Formula & Space group & System & Functional & Remark & Result \\
\hline
Ba3 Ca2 Mo2 O12 Sr1 & P-4m2, No. 115 & - & r²SCAN & doubtful & hole conductivity effective mass (directional harmonic mean) 1.780 mₑ \\
MgCdAl2In2S8 & Imm2 & - & GGA-PBE & doubtful & hole conductivity effective mass (directional harmonic mean) 1.139 mₑ \\
O4 Ta1 Y1 & P21, No. 4 & - & GGA-PBEsol & - & hole conductivity effective mass (directional harmonic mean) 1.880 mₑ \\
C6 Si5 Sn1 & P31m, No. 157 & - & PBE+D3(BJ) & - & hole conductivity effective mass (directional harmonic mean) 0.646 mₑ \\
Al1 Ga1 In3 P5 & R3m, No. 160 & - & GGA-PBEsol & - & hole conductivity effective mass (directional harmonic mean) 0.186 mₑ; polycrystalline shear modulus in the Voigt-Reuss-Hill approximation 37.20 GPa; modulus of elasticity (Hill average) 95.33 GPa; elastic stiffness coefficient c11 128.0 GPa; elastic stiffness coefficient c12 47.08 GPa \\
AlGa7P7Sb & Cm & - & GGA-PBE & - & hole conductivity effective mass (directional harmonic mean) 0.233 mₑ; ΔE_mix vs. Cm Ga8P7Sb and Cm Al8P7Sb 4.052 meV atom⁻¹ \\
Al4 As2 In1 P3 & R3m, No. 160 & - & GGA-PBE & - & hole conductivity effective mass (directional harmonic mean) 0.299 mₑ; polycrystalline shear modulus in the Voigt-Reuss-Hill approximation 40.17 GPa; modulus of elasticity (Hill average) 101.4 GPa; elastic stiffness coefficient c11 132.0 GPa; elastic stiffness coefficient c12 44.50 GPa \\
Nb1 O8 Ta1 Y2 & P-1, No. 2 & - & GGA-PBE & - & hole conductivity effective mass (directional harmonic mean) 3.772 mₑ \\
Ga3AlAs4 & Pm & - & r²SCAN+D3(BJ) & - & hole conductivity effective mass (directional harmonic mean) 0.188 mₑ \\
Hf1 O8 Si3 & Immm, No. 71 & - & r²SCAN & - & hole conductivity effective mass (directional harmonic mean) 1.554 mₑ \\
C1 Si2 Sn1 & P31m, No. 157 & - & r²SCAN & - & hole conductivity effective mass (directional harmonic mean) 0.274 mₑ; polycrystalline shear modulus in the Voigt-Reuss-Hill approximation 77.41 GPa; modulus of elasticity (Hill average) 188.7 GPa; elastic stiffness coefficient c11 224.5 GPa; elastic stiffness coefficient c12 63.15 GPa; elastic stiffness coefficient c13 47.27 GPa \\
In3 S1 Se2 & Cm, No. 8 & free-standing 2D crystal, 1 layer & vdW-DF2 & doubtful & hole conductivity effective mass (directional harmonic mean) 3.643 mₑ \\
Al1 Ga1 In2 P4 & Pm, No. 6 & - & GGA-PBE & - & hole conductivity effective mass (directional harmonic mean) 0.220 mₑ \\
Ga4Te2SeS & Cm & - & rVV10 & - & hole conductivity effective mass (directional harmonic mean) 0.223 mₑ; polycrystalline shear modulus in the Voigt-Reuss-Hill approximation 15.09 GPa; modulus of elasticity (Hill average) 38.52 GPa; ω_max(Γ) of the simulation cell 290.8 cm-1; ΔE_mix vs. Cm Ga4Se3S and Cm Ga4Te3S 1.053 meV atom⁻¹; polycrystalline Poisson's ratio ν (Hill average) 0.276 \\
MoO3-II & P21/m & sheet, 2 layers & vdW-DF-cx & - & hole conductivity effective mass (directional harmonic mean) 1.190 mₑ \\
Mo2 S2 Se4 W1 & Cm, No. 8 & - & optB88-vdW & - & hole conductivity effective mass (directional harmonic mean) 0.833 mₑ \\
Ge7Si3 & Imm2 & - & GGA-PBE & - & hole conductivity effective mass (directional harmonic mean) 0.077 mₑ \\
HfGeSi2N4O2 & P1 & - & LDA & - & hole conductivity effective mass (directional harmonic mean) 2.148 mₑ; ΔE_mix vs. Cc GeSiN2O and Cc HfSiN2O 36.62 meV atom⁻¹ \\
Mo4 S6 Se1 Te1 & - & free-standing 2D crystal & GFN1-xTB (tight binding) & - & hole conductivity effective mass (directional harmonic mean) 1.936 mₑ \\
Cd1 Ge1 Mg1 O6 Sn1 & R3, No. 146 & - & r²SCAN & - & hole conductivity effective mass (directional harmonic mean) 1.931 mₑ \\
Hf1 O4 Si1 & I41md, No. 109 & - & LAK & - & hole conductivity effective mass (directional harmonic mean) 1.749 mₑ \\
Ba2 O6 Ti1 Zr1 & Fm-3m, No. 225 & - & LDA+U & doubtful & hole conductivity effective mass (directional harmonic mean) 1.156 mₑ \\
Ge1 O6 Si2 & C222, No. 21 & - & GGA-PBE & doubtful & hole conductivity effective mass (directional harmonic mean) 3.123 mₑ \\
B6 N1 P5 & P31m, No. 157 & - & r²SCAN & - & hole conductivity effective mass (directional harmonic mean) 0.366 mₑ \\